When trigonal Br6 K1 Sc2 (P-31m, no. 162) is calculated with rSCAN (remark: doubtful: it includes the strain energy of another functional's geometry), the formation energy is -2.00 eV per atom.
We ran GGA-PBEsol on tetragonal Co11 Hf9 (I4/m, no. 87) and found that its formation energy is -0.36 eV per atom.
When La2OIBr (C2/m) is calculated with rev-vdW-DF2, the formation energy is -2.34 eV per atom.
When MoRu6Co (Cmm2) is calculated with r²SCAN, the formation energy is 0.07 eV per atom.
We ran SCAN on Mg3RuPd2Pb3 (P-62m) (remark: doubtful: it includes the strain energy of another functional's geometry) and found that its formation energy is -0.26 eV per atom.
We ran SevenNet-0 (machine-learned potential) on hexagonal Bi1 Fe1 Sb1 Sc3 Ti3 (P-62c, no. 190) and found that its formation energy is -0.55 eV per atom.
We ran LDA on trigonal Al2 Co8 Mo1 Ta1 (P3m1, no. 156) (remark: doubtful: it includes the strain energy of another functional's geometry) and found that its formation energy is -0.24 eV per atom.
When NiPdSn8 (C222) is calculated with LAK (remark: doubtful: it includes the strain energy of another functional's geometry), the formation energy is 0.11 eV per atom.
When tetragonal Cd2 In1 Sc3 (P4/mmm, no. 123) is calculated with GGA-PBEsol, the formation energy is -0.39 eV per atom.
When monoclinic C2H7NS (Cc, no. 9) is calculated with LDA (remark: doubtful: it includes the strain energy of another functional's geometry), the formation energy is -0.32 eV per atom.
When rhombohedral Fe3 Ni4 (R3, no. 146) is calculated with MACE-MPA-0 (machine-learned potential), the formation energy is -0.01 eV per atom.
When tetragonal Ge1 La1 Ni2 Sb1 (P4/nmm, no. 129) is calculated with GGA-PBEsol, the formation energy is -0.78 eV per atom.
We ran GGA-PBEsol on trigonal C8 Si5 Ta3 (P3m1, no. 156) and found that its formation energy is 0.03 eV per atom.
When rhombohedral C2 Cr2 Ta1 (R-3m, no. 166) is calculated with optPBE-vdW, the formation energy is -0.22 eV per atom.
When rhombohedral Al1 Cu4 Ni2 (R3m, no. 160) is calculated with r²SCAN, the formation energy is -0.03 eV per atom.
When orthorhombic Be1 Cu1 Hg1 S3 (Imm2, no. 44) is calculated with MACE-MPA-0 (machine-learned potential), the formation energy is -0.39 eV per atom.
We ran r²SCAN on Zr5C4 (R-3m) and found that its formation energy is -0.97 eV per atom.
When tetragonal Pt7 W1 (I4/mmm, no. 139) is calculated with MACE-MPA-0 (machine-learned potential), the formation energy is -0.17 eV per atom.
When V6Ga2C (P4/mmm) is calculated with GGA-PBEsol, the formation energy is -0.33 eV per atom.
When monoclinic Mg1 Nb5 O12 (C2, no. 5) is calculated with HSE (remark: doubtful: it includes the strain energy of another functional's geometry), the formation energy is -2.57 eV per atom.
We ran r²SCAN on orthorhombic B1 Ni2 Pd1 (Cmcm, no. 63) and found that its formation energy is -0.21 eV per atom.
When monoclinic Ge7 Se6 Te1 (C2/m, no. 12) is calculated with WC, the formation energy is -0.26 eV per atom.
When SnO2 (C2/m) is calculated with r²SCAN, the formation energy is -1.83 eV per atom. As measured, SnO2 (P42/mnm) has a formation enthalpy of -577.6 kJ/mol (298 K).
When monoclinic Ir1 S4 Sn1 (P2/m, no. 10) is calculated with r2SCAN+D3(BJ), the formation energy is -0.54 eV per atom.
When PdTaF6 (Fm-3m) is calculated with optB88-vdW (remark: doubtful: it includes the strain energy of another functional's geometry), the formation energy is -2.58 eV per atom.
We ran vdW-DF-C09 on orthorhombic Br1 Cl3 Sn1 (Pmn2_1, no. 31) (remark: doubtful: it includes the strain energy of another functional's geometry) and found that its formation energy is -1.03 eV per atom.
We ran GGA-PBEsol on Ba2Ca2LiZn (Amm2) and found that its formation energy is -0.05 eV per atom.
We ran TM on trigonal Mn1 Ru2 (P-3m1, no. 164) (remark: not the ground state) and found that its formation energy is 0.22 eV per atom.
When FeCoNi14 (Amm2) is calculated with optPBE-vdW (remark: doubtful: it includes the strain energy of another functional's geometry), the formation energy is 0.01 eV per atom.
We ran HSE06+D3(BJ) on trigonal Mo2 Se8 Sn1 W1 (P3m1, no. 156) and found that its formation energy is -0.48 eV per atom.
When monoclinic C6H6IN (P2_1/m, no. 11) is calculated with r2SCAN+D3(BJ), the formation energy is -0.06 eV per atom.
When monoclinic Mo17 O47 (P2/m, no. 10) is calculated with GGA-PBEsol (remark: doubtful), the formation energy is -2.02 eV per atom.